First-principles data

Compound; Symmetry; Case; Theory; Remark; Result
LiMg2Ge; Fm-3m; on the lattice of LiAg2Ge; DFT-LDA; -; "density of states within about 0.2 eV of the Fermi level 0.429 states/eV per atom; mean Fermi velocity 7.692 10⁵ m/s"
GePbCSn; #115; -1.6% biaxial strain parallel to (001); DFT (PBE); doubtful; "density of states within about 0.2 eV of the Fermi level 0.207 states/eV per atom; energy relative to the unstrained cell 2.890 meV/atom"
CsCl-type IrAl; -; at a pressure of 2 GPa; DFT (PBE); doubtful; density of states within about 0.2 eV of the Fermi level 0.247 states/eV per atom
GaCoO3; #221; at the lattice parameters of InCoO3; r2SCAN meta-GGA; -; "density of states within about 0.2 eV of the Fermi level 0.651 states/eV per atom; spin polarisation near the Fermi level -64.58 %; largest spin moment on one atom 1.671 μB"
Cu2ZnSiO4; P-3m1; -; DFT (PBE); -; "density of states within about 0.2 eV of the Fermi level 0.360 states/eV per atom; largest spin moment on one atom 0.000 μB"
HfTiSi4; #22; -; WC; -; density of states within about 0.2 eV of the Fermi level 0.347 states/eV per atom
MnFe2Ni3; #47; -; DFT (PBE); -; "density of states within about 0.2 eV of the Fermi level 1.052 states/eV per atom; spin polarisation near the Fermi level 26.20 %; largest spin moment on one atom 2.446 μB"
Cr3RuCN3; #156; -; SCAN; -; density of states within about 0.2 eV of the Fermi level 0.673 states/eV per atom
PtNiGe2; #26; -; DFT (PBE); -; density of states within about 0.2 eV of the Fermi level 0.281 states/eV per atom
Zr2Ag; #139; -; DFT (PBE); -; "density of states within about 0.2 eV of the Fermi level 0.658 states/eV per atom; mean Fermi velocity 4.088 10⁵ m/s"
Ti3IrSi4; Pm; -2.25% uniaxial strain along [100], other dimensions held; r2SCAN meta-GGA; -; "density of states within about 0.2 eV of the Fermi level 0.533 states/eV per atom; energy relative to the unstrained cell 7.320 meV/atom; uniaxial stress, positive in tension -7.337 GPa"
Hf4Al2CN; P-3m1; +1% biaxial strain in the (0001) plane; r2SCAN meta-GGA; -; density of states within about 0.2 eV of the Fermi level 0.335 states/eV per atom
V3Ge; #223; at the lattice parameters of V3Sn; DFT-LDA; -; density of states within about 0.2 eV of the Fermi level 1.590 states/eV per atom
InGa2Bi3; #119; +2% biaxial strain parallel to (001); DFT (PBE); -; "density of states within about 0.2 eV of the Fermi level 0.148 states/eV per atom; energy relative to the unstrained cell 3.872 meV/atom; mean in-plane stress, positive in tension 0.844 GPa"
BaFe2NbO6; #146; -; DFT (PBEsol); -; "density of states within about 0.2 eV of the Fermi level 0.738 states/eV per atom; spin polarisation near the Fermi level 21.46 %; largest spin moment on one atom 3.506 μB"
TaMoCo6; #123; -; r2SCAN meta-GGA; -; density of states within about 0.2 eV of the Fermi level 0.829 states/eV per atom
BaGd; #221; -1% biaxial strain parallel to (001); r2SCAN meta-GGA; doubtful; "density of states within about 0.2 eV of the Fermi level 1.092 states/eV per atom; spin polarisation near the Fermi level 8.31 %"
ZrTaTi2Si4; #47; -; DFT-LDA; -; density of states within about 0.2 eV of the Fermi level 0.522 states/eV per atom
hcp silver; -; -; DFT (PBEsol); -; "density of states within about 0.2 eV of the Fermi level 0.286 states/eV per atom; mean Fermi velocity 13.36 10⁵ m/s"
TaPtTe4; P2/m; -; PBE+D3(BJ); -; density of states within about 0.2 eV of the Fermi level 0.600 states/eV per atom
Pb2SiGe3; Cm; -; DFT (PBEsol); -; density of states within about 0.2 eV of the Fermi level 0.106 states/eV per atom
MoHg6; #225; -; DFT (PBEsol); doubtful; density of states within about 0.2 eV of the Fermi level 0.384 states/eV per atom
IrPtGeSi; #6; +3% biaxial strain parallel to (001); DFT (PBEsol); -; density of states within about 0.2 eV of the Fermi level 0.191 states/eV per atom
Au2ClBr; Amm2; -; RPBE; -; "density of states within about 0.2 eV of the Fermi level 0.184 states/eV per atom; mean Fermi velocity 3.490 10⁵ m/s"
PtPdNi2; #12; uniaxially strained by +2% along [100]; r2SCAN meta-GGA; -; "density of states within about 0.2 eV of the Fermi level 0.649 states/eV per atom; mean Fermi velocity 4.643 10⁵ m/s; spin polarisation near the Fermi level -48.89 %; largest spin moment on one atom 0.962 μB"
CrMoN2; #164; -3% biaxial strain parallel to (10-10); DFT (PBEsol); doubtful; "density of states within about 0.2 eV of the Fermi level 0.658 states/eV per atom; mean Fermi velocity 4.325 10⁵ m/s"
Ag5CuSn2; #6; uniaxially strained by +0.5% along [001]; RPBE; -; density of states within about 0.2 eV of the Fermi level 0.253 states/eV per atom
WNbS4; #187; -; r2SCAN+D3(BJ); -; density of states within about 0.2 eV of the Fermi level 0.444 states/eV per atom
Ta2Rh; I4/mcm; on the lattice of Zr2Rh; BLYP; -; density of states within about 0.2 eV of the Fermi level 1.088 states/eV per atom
W3Ta3PtAg; Pmmm; -; DFT-LDA; -; density of states within about 0.2 eV of the Fermi level 0.814 states/eV per atom
Ti2CuAl; #65; uniaxially strained by +2.4% along [100]; DFT (PBEsol); -; "density of states within about 0.2 eV of the Fermi level 1.082 states/eV per atom; mean Fermi velocity 2.867 10⁵ m/s; energy relative to the unstrained cell 1.776 meV/atom; uniaxial stress, positive in tension 1.749 GPa"
Ru7Co; #47; +2.4% biaxial strain parallel to (001); DFT-LDA; -; "density of states within about 0.2 eV of the Fermi level 1.290 states/eV per atom; spin polarisation near the Fermi level -3.75 %; largest spin moment on one atom 0.828 μB"